First-principles data

interstitial S in the Rh(110) subsurface, energetically most favourable site 2.15–4.3 Å into the slab, at 1.6 S atoms per square nanometre by rev-vdW-DF2 (remark: metastable, as a structure with a displaced host atom lies lower) -> Δr$_{max}$ (host atoms) 0.37 Å, host strain energy E$_{strain}$ 2.58 eV
subsurface interstitial O in the ferromagnetic Ni(111) slab, 2 O adatoms per cell (4.2 nm⁻²), the most weakly bound one moved to its preferred site between 2.15 and 4.3 Å deep while the rest remain adsorbed by rev-vdW-DF2 -> max. host atom displacement (combined effect of all O in the cell) 0.29 Å, substrate distortion energy E$_{dist}$ per cell from all oxygen atoms combined 0.98 eV
O/Cu(111) penetration TS, O overlayer of 5.9 nm⁻² (3/cell), least-bound adatom between its lowest-energy sites at depth ≤ 2.15 Å and at 2.15–4.3 Å, the rest remaining on the surface by rev-vdW-DF2 (remark: the saddle leads to a state with another adatom moved) -> max. host atom displacement (combined effect of all O in the cell) 1.24 Å, substrate distortion energy E$_{dist}$ per cell from all oxygen atoms combined 2.48 eV